## bare TiN(100), reaction AlMe3 → AlMe2* + Me* (dissociative adsorption), 1.16 nm² cell
RPBE//r²SCAN+rVV10 results
remark: not checked against measurements; its electronic state is in doubt
adsorption energy before reaction (negative if bound): -0.49 eV
reaction energy (from the separated reactants to the product): 0.96 eV
reaction energy (from the separated reactants to the product, at the best site found): 0.61 eV

## Si(001)-2×1 with H background coverage around the reaction site and one Ga surface atom at the nearest like site not bonded to that site, reaction SiH2Cl2(g) → SiH2Cl* + Cl* (dissociative adsorption) at the two atoms of one dimer (bare Si and bare Si), Ga with no H attached, in-plane cell area 2.36 nm2
RPBE//r²SCAN+rVV10 results
remark: not checked against measurements
adsorption energy before reaction (negative if bound): 0.14 eV
reaction energy (from the separated reactants to the product): -1.70 eV

## Si(100)-2×1 saturated with coadsorbed NH$_{2}$ and H (one pair per dimer, all NH$_{2}$ on one side of the row), reaction N-H* + Si2Cl6 → N-Si(SiCl3)Cl2* + HCl (first ligand exchange; SiCl3 = trichlorosilyl), 1.18 nm² surface cell
HSE06-D3(BJ)//r²SCAN+rVV10 with a ωB97M-V cluster correction results
remark: not checked against measurements
adsorption energy before reaction (negative if bound): -0.84 eV
reaction energy (from the separated reactants to the separated products): -0.41 eV
reaction energy (from the separated reactants to the adsorbed products, before desorption): -1.26 eV
desorption energy of the gaseous product: 0.84 eV

## clean Si(001) 2×1, reaction BH3(g) → BH2* + H* (dissociative adsorption; BH2 goes to the Sb atom and H to the Si atom) at the two atoms of one dimer (bare Si and bare Sb), surface cell area 2.36 nm²
HSE06-D3(BJ)//r²SCAN+rVV10 results
remark: not checked against measurements; the adsorbed state is at another site
adsorption energy before reaction (negative if bound): -2.20 eV

## otherwise H-saturated Si(001)(2×1), reaction SiH4(g) → SiH3* + H* (dissociative adsorption; SiH3 goes to the Ge atom and H to the Si atom) at the two atoms of one dimer (bare Si and bare Ge), surface cell area 2.36 nm²
ωB97M-V//r²SCAN+rVV10 results
remark: not checked against measurements
adsorption energy before reaction (negative if bound): -0.43 eV
reaction energy (from the separated reactants to the product): -2.23 eV

## pristine wurtzite ZnO(10$\bar{1}$0), reaction Hf(NMe2)4 → Hf(NMe2)3* + NMe2* (dissociative adsorption), surface cell area 1.34 nm²
r²SCAN+rVV10 results
remark: not checked against measurements
adsorption energy before reaction (negative if bound): -4.00 eV
reaction energy (from the separated reactants to the product): -3.89 eV

## H-terminated 4H-SiC(000$\bar{1}$) with bilayer steps, reaction SiH2(g) + H* → SiH3* (insertion in a surface bond) at a surface Si atom at a step's edge, surface cell area 2.62 nm²
rev-vdW-DF2//r²SCAN+rVV10 results
remark: not checked against measurements; a structure isn't fully relaxed
adsorption energy before reaction (negative if bound): -1.07 eV
reaction energy (from the separated reactants to the product): -2.38 eV

## α-cristobalite SiO2(101) with 4.9 single silanols per nm², etch step (*NH)2(*O)SiF + H2O(g) → (*NH)(*O)SiF(OH) + *NH2 (H2O breaking the Si-N back bond; NH in place of two of the site's O neighbours), 1.63 nm² cell
ωB97M-V//r²SCAN+rVV10 with a CCSD(T) cluster correction results
remark: not checked against measurements
adsorption energy before reaction (negative if bound): -0.58 eV
reaction energy (from the separated reactants to the product): -0.03 eV

## clean molybdenum (110) surface, reaction Ru(dmbd)(CO)3 → Ru(dmbd)(CO)2* + CO* (dissociative adsorption; dmbd = 2,3-dimethylbutadiene), surface cell area 1.12 nm²
RPBE//r²SCAN+rVV10 results
remark: not checked against measurements
adsorption energy before reaction (negative if bound): -2.37 eV
reaction energy (from the separated reactants to the product): -2.20 eV
reaction energy (from the separated reactants to the product, at the best site found): -2.56 eV

## bare InAs(110), reaction MoO2Cl2 → MoO2Cl* + Cl* (dissociative adsorption), 1.57 nm² cell
RPBE//r²SCAN+rVV10 results
remark: not checked against measurements
adsorption energy before reaction (negative if bound): -0.09 eV
reaction energy (from the separated reactants to the product): -0.48 eV

## fluorinated α-Al2O3(0001), with 15.3 F per nm², ligand transfer F* + Si(CH3)3(NMe2) → NMe2* + SiF(CH3)3, which hands NMe2 to a top Al atom (originally bonded to 3 O and 3 F), 1.37 nm² cell
RPBE//r²SCAN+rVV10 results
remark: not checked against measurements
adsorption energy before reaction (negative if bound): 0.32 eV
reaction energy (from the separated reactants to the separated products, in the surface's lowest form found): 1.57 eV

## β-ZrF4(100) with one added ZrF4 unit, ligand transfer F* + HCl → Cl* + HF, which hands Cl to the added Zr atom (originally bonded to 6 F), 1.54 nm² cell
r²SCAN+rVV10 results
remark: not checked against measurements
adsorption energy before reaction (negative if bound): -0.58 eV
reaction energy (from the separated reactants to the separated products): 0.37 eV
reaction energy (from the separated reactants to the adsorbed products, before desorption): -0.80 eV
desorption energy of the gaseous product: 1.18 eV